Relaxed structures from a DFT study of interstitial Al at the Si core of the 90° Shockley partial in SiC (F-43m)

They can include metastable forms and reference structures, such as a clean host or a free molecule. Learned potentials proposed many of the starting structures, and made any amorphous part.

The defect in the dipole's cell (AlC288Si288, charge +1), relaxed in r2SCAN:
577
Lattice="15.0888 -15.1411 0.0158 16.9147 15.1411 -0.0209 0 0 12.3218" pbc="T T T"
Si 17.452 -12.285 0.012
C 12.052 -10.409 0.013
Si 13.837 -9.779 0.01
C 8.434 -7.878 0.025
C 13.823 -7.879 0.006
Si 10.232 -7.241 0.024
C 20.93 -5.387 0.003
C 10.257 -5.232 0.028
Si 22.703 -4.791 0.02
Si 6.528 -4.73 0.019
C 22.759 -2.905 0.022
C 27.839 -2.917 0.007
Si 2.837 -2.197 0.011
C 2.599 -0.308 0.032
C 14.35 -0.289 -0.001
Si 0.797 0.323 0.005
Si 6.013 0.368 0.022
C 16.304 2.224 -0.006
C 27.267 2.159 0.007
Si 29.041 2.83 -0.005
Si 12.838 2.91 -0.004
C 18.156 4.735 -0.001
C 23.549 4.679 0.031
C 12.868 4.771 0.001
Si 19.946 5.347 0.005
Si 25.351 5.323 0.007
Si 14.632 5.384 0.001
C 9.337 7.236 -0.005
C 19.948 7.244 0.002
C 14.629 7.258 0.004
Si 11.1 7.85 0.017
Si 16.391 7.889 -0.001
Si 21.727 7.866 0.01
C 11.077 9.712 0.045
C 16.347 9.774 -0.004
C 21.681 9.766 -0.004
Si 12.82 10.355 0.004
Si 18.105 10.407 -0.007
C 18.004 12.296 -0.015
Si 14.461 12.908 -0.017
Si 10.941 0.487 0.141
Si 23.549 2.751 0.065
Si 24.526 -2.327 0.168
Al 10.302 -3.052 0.264
C 25.059 -0.502 0.604
Si 8.838 0.465 1.16
C 26.59 -0.494 1.317
C 13.049 -12.932 1.548
C 14.736 -10.403 1.549
C 20.029 -10.372 1.531
Si 16.506 -9.771 1.547
C 16.491 -7.883 1.544
C 21.776 -7.891 1.536
Si 18.265 -7.252 1.542
Si 23.546 -7.298 1.548
C 18.298 -5.37 1.541
Si 20.075 -4.756 1.543
Si 14.805 -4.724 1.547
C 8.87 -2.97 1.458
C 20.162 -2.872 1.537
C 14.927 -2.838 1.548
Si 16.739 -2.197 1.537
C 22.183 -0.384 1.488
C 16.97 -0.312 1.523
Si 18.788 0.313 1.496
Si 30.166 0.313 1.513
C 3.254 2.228 1.535
C 18.974 2.198 1.527
C 8.461 2.288 1.46
C 13.704 2.284 1.538
Si 20.801 2.796 1.533
Si 4.978 2.9 1.52
Si 10.208 2.942 1.518
Si 15.466 2.886 1.538
C 20.837 4.694 1.543
C 26.243 4.666 1.542
C 10.22 4.79 1.533
C 15.51 4.759 1.54
Si 6.698 5.393 1.506
Si 11.989 5.383 1.541
Si 17.282 5.378 1.54
C 17.283 7.264 1.541
Si 13.741 7.874 1.546
Si 19.056 7.887 1.542
C 13.704 9.75 1.548
C 19.014 9.782 1.538
Si 15.45 10.396 1.537
Si 20.782 10.42 1.542
C 15.357 12.281 1.525
Si 17.09 12.931 1.526
C 16.877 14.823 1.521
Si 14.81 -12.294 1.552
Si 11.127 -9.806 1.554
C 11.127 -7.873 1.553
Si 7.482 -7.302 1.57
Si 12.936 -7.262 1.554
C 23.542 -5.451 1.557
C 7.414 -5.42 1.563
C 12.986 -5.353 1.556
Si 9.156 -4.795 1.61
Si 25.29 -4.841 1.623
C 3.769 -2.824 1.564
Si 21.935 -2.275 1.552
Si 26.963 -2.33 1.555
Si 5.527 -2.154 1.59
Si 11.782 -1.887 1.573
C 5.307 -0.265 1.615
C 11.9 -0.095 1.607
Si 3.458 0.343 1.568
Si 13.624 0.425 1.567
Si 26.269 2.723 1.554
Si 22.636 5.301 1.571
C 11.984 7.243 1.554
C 22.624 7.206 1.553
C 25.264 -2.998 1.713
C 24.389 2.105 1.657
Si 23.928 0.229 1.869
C 9.132 -0.332 2.865
Si 8.515 -2.144 3.035
C 29.273 -0.334 3.012
Si 21.355 0.266 3.019
Si 27.399 0.264 2.964
Si 7.586 2.93 3.008
C 7.583 4.787 3.038
C 15.71 -12.925 3.09
Si 17.46 -12.286 3.094
C 12.048 -10.416 3.091
C 17.393 -10.402 3.087
Si 13.833 -9.783 3.089
Si 19.149 -9.764 3.08
C 8.427 -7.9 3.101
C 13.823 -7.885 3.088
C 19.132 -7.891 3.081
Si 15.612 -7.256 3.086
Si 20.898 -7.28 3.078
Si 10.221 -7.243 3.095
C 15.654 -5.365 3.086
C 20.907 -5.422 3.082
C 10.225 -5.309 3.079
Si 22.673 -4.85 3.09
Si 6.584 -4.661 3.112
Si 12.073 -4.686 3.075
Si 17.445 -4.734 3.082
C 22.683 -3.023 3.087
C 27.842 -2.903 3.102
C 12.255 -2.787 3.119
C 17.557 -2.846 3.08
C 6.563 -2.684 3.119
Si 2.832 -2.201 3.1
Si 14.102 -2.177 3.101
Si 19.347 -2.223 3.076
C 2.608 -0.308 3.092
C 14.357 -0.295 3.114
C 19.565 -0.336 3.056
Si 0.81 0.324 3.074
Si 16.151 0.333 3.089
Si 10.888 0.381 3.089
C 16.308 2.22 3.076
C 21.666 2.153 3.097
C 27.243 2.164 3.067
C 5.826 2.339 3.067
C 11.027 2.261 3.061
Si 18.103 2.844 3.073
Si 29.029 2.82 3.062
Si 12.807 2.873 3.073
C 12.85 4.747 3.082
C 18.161 4.736 3.078
C 23.542 4.672 3.131
Si 25.346 5.315 3.093
Si 9.343 5.394 3.069
Si 14.622 5.372 3.08
Si 19.953 5.351 3.083
C 9.336 7.247 3.079
C 14.623 7.249 3.085
C 19.959 7.256 3.083
Si 11.104 7.845 3.1
Si 16.387 7.884 3.082
Si 21.745 7.887 3.091
C 11.086 9.697 3.128
C 16.345 9.77 3.079
C 21.715 9.812 3.086
Si 12.82 10.358 3.094
Si 18.103 10.405 3.078
C 18 12.294 3.07
Si 14.456 12.917 3.057
Si 6.011 0.487 3.212
Si 23.536 2.75 3.188
Si 24.362 -2.351 3.265
C 23.853 -0.517 3.73
Si 8.125 0.483 4.228
C 22.317 -0.505 4.404
C 26.734 -0.38 4.549
C 8.449 2.299 4.541
C 13.034 -12.935 4.624
Si 14.804 -12.3 4.629
C 14.732 -10.407 4.629
C 20.03 -10.37 4.628
Si 11.146 -9.783 4.633
Si 16.503 -9.775 4.627
C 11.134 -7.872 4.628
C 16.489 -7.888 4.625
C 21.779 -7.89 4.618
Si 18.262 -7.258 4.621
Si 23.546 -7.289 4.635
Si 7.529 -7.24 4.642
Si 12.931 -7.243 4.623
C 18.294 -5.378 4.621
C 23.544 -5.434 4.642
C 7.528 -5.306 4.637
C 12.963 -5.341 4.61
Si 20.069 -4.771 4.621
Si 9.345 -4.666 4.637
Si 14.782 -4.724 4.62
C 20.15 -2.897 4.618
C 3.772 -2.836 4.636
C 14.927 -2.836 4.633
C 9.395 -2.746 4.611
Si 21.919 -2.332 4.61
Si 26.957 -2.273 4.632
Si 5.529 -2.152 4.642
Si 16.734 -2.198 4.625
Si 11.301 -2.14 4.636
C 16.971 -0.314 4.625
Si 3.41 0.336 4.648
Si 18.768 0.317 4.604
Si 30.145 0.311 4.572
Si 13.465 0.351 4.638
C 3.252 2.228 4.622
C 13.648 2.228 4.615
C 18.963 2.206 4.617
Si 20.785 2.817 4.622
Si 26.339 2.803 4.64
Si 4.979 2.903 4.618
Si 10.2 2.908 4.596
Si 15.436 2.852 4.613
C 15.495 4.738 4.619
C 20.84 4.718 4.628
C 26.277 4.709 4.626
C 10.215 4.769 4.608
Si 6.701 5.39 4.59
Si 11.984 5.374 4.624
Si 17.274 5.366 4.619
C 11.982 7.237 4.637
C 17.28 7.255 4.621
C 22.653 7.254 4.633
Si 13.741 7.869 4.627
Si 19.056 7.883 4.623
C 13.707 9.742 4.628
C 19.014 9.776 4.619
Si 15.45 10.397 4.617
Si 20.783 10.417 4.624
C 15.356 12.287 4.605
Si 17.092 12.932 4.607
C 16.878 14.826 4.587
Si 25.299 -4.829 4.682
C 25.278 -2.977 4.738
C 5.157 -0.285 4.683
C 11.593 -0.26 4.684
C 24.56 2.139 4.742
Si 22.644 5.335 4.651
Si 24.991 0.256 4.954
C 7.829 -0.291 5.957
Si 21.53 0.257 6.047
C 12.203 -2.816 6.145
Si 8.307 -2.139 6.092
C 19.657 -0.339 6.101
C 29.356 -0.337 6.127
Si 16.116 0.329 6.148
Si 27.565 0.263 6.083
C 21.7 2.157 6.138
C 5.876 2.25 6.144
Si 7.593 2.921 6.096
C 7.581 4.777 6.124
Si 9.344 5.386 6.145
Si 14.459 12.909 6.144
C 15.705 -12.925 6.171
Si 17.456 -12.286 6.172
C 12.052 -10.411 6.174
C 17.394 -10.398 6.167
Si 13.834 -9.776 6.17
Si 19.149 -9.748 6.16
C 8.437 -7.88 6.182
C 13.821 -7.877 6.164
C 19.138 -7.875 6.161
Si 15.61 -7.254 6.164
Si 20.909 -7.262 6.159
Si 10.233 -7.241 6.169
C 15.648 -5.363 6.161
C 20.932 -5.388 6.164
C 10.265 -5.326 6.156
Si 22.704 -4.791 6.181
Si 6.582 -4.696 6.177
Si 12.087 -4.708 6.153
Si 17.443 -4.734 6.16
C 22.76 -2.906 6.183
C 27.838 -2.917 6.168
C 6.511 -2.806 6.172
C 17.565 -2.846 6.16
Si 2.851 -2.196 6.178
Si 14.055 -2.188 6.154
Si 19.36 -2.222 6.151
C 2.606 -0.308 6.194
C 14.312 -0.308 6.159
Si 0.801 0.323 6.166
Si 6.049 0.358 6.175
C 16.289 2.215 6.156
C 27.267 2.159 6.168
C 11.077 2.347 6.151
Si 18.091 2.845 6.154
Si 23.549 2.754 6.227
Si 29.041 2.831 6.156
Si 12.831 2.903 6.156
C 18.155 4.735 6.161
C 23.55 4.682 6.192
C 12.867 4.766 6.163
Si 25.349 5.329 6.168
Si 14.629 5.38 6.161
Si 19.949 5.354 6.166
C 9.337 7.238 6.156
C 14.63 7.256 6.166
C 19.959 7.253 6.165
Si 11.1 7.851 6.179
Si 16.392 7.888 6.161
Si 21.745 7.886 6.171
C 11.076 9.713 6.207
C 16.349 9.775 6.159
C 21.716 9.788 6.162
Si 12.82 10.355 6.166
Si 18.109 10.409 6.158
C 18.011 12.299 6.151
Si 24.527 -2.327 6.329
Si 10.926 0.505 6.29
C 25.06 -0.502 6.766
Si 8.823 0.498 7.323
C 26.59 -0.493 7.478
C 9.414 -2.733 7.627
C 22.185 -0.384 7.649
C 8.454 2.308 7.627
C 13.049 -12.93 7.709
Si 14.81 -12.294 7.711
C 14.736 -10.403 7.708
C 20.031 -10.373 7.69
Si 11.129 -9.803 7.715
Si 16.506 -9.771 7.707
C 11.128 -7.882 7.712
C 16.491 -7.884 7.703
C 21.777 -7.891 7.696
Si 12.93 -7.252 7.705
Si 18.266 -7.254 7.701
Si 23.546 -7.297 7.709
Si 7.536 -7.232 7.722
C 23.542 -5.45 7.718
C 18.299 -5.373 7.699
C 7.541 -5.295 7.715
C 12.967 -5.347 7.7
Si 20.076 -4.758 7.703
Si 9.356 -4.66 7.666
Si 14.784 -4.726 7.699
C 20.167 -2.873 7.697
C 3.811 -2.812 7.721
C 14.906 -2.835 7.693
Si 21.938 -2.275 7.712
Si 26.962 -2.33 7.716
Si 16.727 -2.201 7.691
Si 5.598 -2.144 7.73
Si 11.352 -2.137 7.659
C 11.773 -0.291 7.744
C 16.96 -0.315 7.68
Si 3.47 0.343 7.724
Si 13.522 0.338 7.712
Si 18.784 0.313 7.654
Si 30.166 0.314 7.673
C 3.259 2.228 7.694
C 13.657 2.225 7.698
C 18.973 2.201 7.686
Si 26.269 2.727 7.714
Si 20.804 2.804 7.693
Si 4.982 2.9 7.676
Si 10.203 2.949 7.681
Si 15.436 2.855 7.698
C 15.497 4.74 7.701
C 20.849 4.71 7.704
C 26.243 4.669 7.703
C 10.219 4.794 7.696
Si 22.653 5.328 7.73
Si 6.699 5.393 7.665
Si 11.989 5.382 7.702
Si 17.276 5.37 7.701
C 11.984 7.242 7.715
C 17.284 7.26 7.702
C 22.662 7.254 7.714
Si 13.741 7.873 7.707
Si 19.062 7.891 7.702
C 13.704 9.749 7.709
C 19.027 9.788 7.699
Si 15.449 10.396 7.697
Si 20.803 10.431 7.699
C 15.355 12.281 7.684
Si 17.088 12.931 7.684
C 16.877 14.824 7.679
Si 25.289 -4.84 7.784
C 5.331 -0.26 7.772
C 24.39 2.108 7.818
C 25.263 -2.997 7.874
Si 23.929 0.23 8.03
C 9.112 -0.28 9.075
Si 27.399 0.265 9.125
C 15.71 -12.923 9.25
C 17.393 -10.402 9.246
Si 13.834 -9.783 9.247
Si 19.15 -9.763 9.24
C 13.824 -7.885 9.243
C 19.133 -7.891 9.241
Si 15.613 -7.255 9.243
Si 20.898 -7.28 9.239
Si 10.231 -7.237 9.245
C 15.655 -5.363 9.237
C 20.908 -5.422 9.243
C 10.255 -5.299 9.232
Si 12.088 -4.707 9.234
Si 17.447 -4.734 9.237
C 22.684 -3.023 9.249
C 12.213 -2.806 9.208
C 17.562 -2.848 9.23
Si 2.83 -2.198 9.241
Si 14.091 -2.173 9.229
Si 19.35 -2.224 9.232
Si 8.598 -2.088 9.192
C 2.609 -0.306 9.245
C 19.567 -0.336 9.212
C 29.272 -0.334 9.172
Si 0.81 0.325 9.23
Si 16.139 0.332 9.238
Si 21.357 0.268 9.177
Si 10.888 0.371 9.24
C 11.022 2.246 9.218
C 16.301 2.218 9.234
C 27.243 2.166 9.227
C 5.822 2.346 9.23
Si 18.101 2.844 9.231
Si 29.029 2.822 9.224
Si 7.58 2.939 9.176
Si 12.801 2.864 9.233
C 12.847 4.739 9.241
C 18.162 4.737 9.238
C 7.581 4.792 9.202
Si 25.35 5.325 9.249
Si 9.342 5.397 9.232
Si 14.619 5.367 9.241
Si 19.957 5.358 9.243
C 9.336 7.248 9.241
C 14.622 7.245 9.244
C 19.97 7.265 9.243
Si 16.387 7.883 9.241
Si 21.761 7.903 9.248
C 16.345 9.77 9.237
C 21.747 9.83 9.241
Si 18.104 10.406 9.233
C 17.999 12.295 9.22
Si 14.454 12.918 9.217
Si 17.46 -12.286 9.252
C 12.047 -10.413 9.255
C 8.437 -7.881 9.262
Si 22.673 -4.849 9.251
Si 6.63 -4.637 9.254
C 27.842 -2.904 9.263
C 6.636 -2.669 9.268
C 14.333 -0.297 9.26
C 21.669 2.157 9.256
Si 23.538 2.755 9.346
C 23.547 4.682 9.291
Si 11.103 7.846 9.261
C 11.086 9.697 9.288
Si 12.819 10.358 9.254
Si 24.362 -2.351 9.426
Si 6.003 0.497 9.375
C 23.853 -0.516 9.89
Si 8.094 0.503 10.416
C 22.317 -0.504 10.564
Si 9.319 -4.707 10.746
Si 11.464 -2.057 10.7
C 26.735 -0.38 10.71
Si 30.145 0.311 10.732
C 8.441 2.306 10.714
C 16.879 14.826 10.744
C 13.034 -12.935 10.785
Si 14.805 -12.299 10.789
C 14.732 -10.407 10.79
C 20.028 -10.367 10.79
Si 11.145 -9.778 10.798
Si 16.504 -9.775 10.787
C 11.132 -7.85 10.797
C 16.489 -7.886 10.784
C 21.778 -7.888 10.78
Si 12.942 -7.259 10.779
Si 18.263 -7.257 10.781
Si 23.546 -7.288 10.796
Si 7.527 -7.247 10.803
C 12.99 -5.357 10.759
C 18.294 -5.377 10.781
C 23.544 -5.433 10.804
C 7.522 -5.308 10.804
Si 20.069 -4.77 10.78
Si 25.299 -4.829 10.843
Si 14.806 -4.718 10.776
C 20.15 -2.896 10.777
C 3.747 -2.838 10.77
C 14.933 -2.824 10.766
C 9.386 -2.738 10.842
Si 21.919 -2.331 10.77
Si 26.957 -2.273 10.793
Si 16.745 -2.192 10.768
Si 5.486 -2.148 10.768
C 5.141 -0.282 10.839
C 16.974 -0.311 10.772
C 11.651 -0.23 10.839
Si 3.398 0.338 10.805
Si 18.771 0.319 10.758
Si 13.503 0.372 10.798
C 3.247 2.23 10.783
C 13.658 2.239 10.777
C 18.965 2.208 10.774
Si 20.787 2.818 10.78
Si 26.34 2.804 10.799
Si 4.973 2.908 10.78
Si 10.199 2.902 10.76
Si 15.444 2.859 10.775
C 15.497 4.741 10.78
C 20.842 4.719 10.788
C 26.278 4.713 10.785
C 10.214 4.764 10.767
Si 22.645 5.334 10.812
Si 6.699 5.392 10.754
Si 11.982 5.372 10.784
Si 17.276 5.367 10.779
C 11.982 7.235 10.796
C 17.28 7.255 10.78
C 22.654 7.254 10.796
Si 13.741 7.868 10.786
Si 19.055 7.882 10.781
C 13.707 9.741 10.787
C 19.012 9.775 10.773
Si 15.449 10.397 10.776
Si 20.779 10.415 10.772
C 15.356 12.287 10.762
Si 17.091 12.933 10.761
C 25.278 -2.977 10.899
C 24.561 2.14 10.902
Si 24.992 0.256 11.115
C 7.782 -0.286 12.139
Si 21.53 0.257 12.207
Si 27.566 0.263 12.243
C 15.703 -12.925 12.332
C 17.392 -10.397 12.329
Si 19.147 -9.746 12.323
C 19.137 -7.873 12.323
Si 15.614 -7.254 12.325
Si 20.908 -7.26 12.321
C 15.653 -5.36 12.321
Si 12.203 -4.76 12.315
Si 17.448 -4.731 12.321
C 6.349 -2.837 12.3
C 12.321 -2.838 12.264
C 17.563 -2.841 12.315
Si 14.136 -2.173 12.321
Si 19.36 -2.22 12.309
Si 8.031 -2.135 12.282
C 19.656 -0.338 12.259
C 29.357 -0.337 12.288
Si 16.144 0.339 12.305
C 21.699 2.155 12.298
C 5.867 2.255 12.307
C 11.083 2.339 12.305
Si 18.099 2.847 12.313
Si 7.589 2.92 12.267
C 7.579 4.777 12.289
Si 9.343 5.383 12.306
